Computed values

## AgF5Zn2 (space group Cmcm, orthorhombic)
PET-MAD-S 1.6 (machine-learned potential) results
enthalpy of formation: -2.23 eV/atom

## AsGa3PSb (space group Cm, monoclinic)
HSE results
enthalpy of formation: -0.35 eV/atom

## Hf4SeTa4Te3 (space group I4mm, tetragonal)
MACE-MPA-0 (machine-learned potential) results
remark: doubtful: it includes the strain energy of another functional's geometry
enthalpy of formation: -0.54 eV/atom

## Hf2O8SnZr (space group P-42m, tetragonal)
r²SCAN results
remark: doubtful: two programs disagree under PBEsol
enthalpy of formation: -3.33 eV/atom

## ScUCu4Si4 (space group Imma)
GGA-PBEsol results
enthalpy of formation: -0.36 eV/atom

## Cr4Fe (space group C2/m)
DFT-LDA results
remark: doubtful: it includes the strain energy of another functional's geometry
enthalpy of formation: 0.04 eV/atom

## Ti3Fe2Ru4Si3 (space group Imm2)
rev-vdW-DF2 results
enthalpy of formation: -0.79 eV/atom

## CuRu2Sc8Zn (space group I4/mmm, tetragonal)
r²SCAN results
enthalpy of formation: -0.35 eV/atom